Calculated properties

Q: What does GGA-PBE give for HfRuSi4 in Amm2 (under 4 GPa pressure)?
A: The average volume per atom is 14 Å^3/atom.

Q: What does GGA-PBEsol give for CuNi3In2 in P-6m2 (-1% biaxial strain in the (0001) plane)?
A: The a-axis length is 5.035 angstrom, the c is 4.149 angstrom, the density is 8.556 g/cm³, the avg. NN distance r_NN is 2.476 angstrom, the shortest In–neighbor distance in the first coordination shell is 2.518 angstrom and the longest In–X distance (X = first-shell neighbor) is 2.565 angstrom.

Task: estimate the GGA-PBE result for bcc Fe in Im-3m.
Answer: density of states N(E) averaged over approximately E_F ± 0.2 eV 0.938 states/eV per atom, average electron speed at the Fermi level 4.143 10⁵ m/s, spin polarization around the Fermi energy 46.67 % and max. atomic spin moment m_s 2.176 μB
Experiment gives it an ordered moment of 2.18 μB (for Fe, net of 3d and 4s parts, neutron diffraction).

Task: estimate the PBE+D3(BJ) result for a sheet of BN.
Answer: electron affinity (EA) 1.3 eV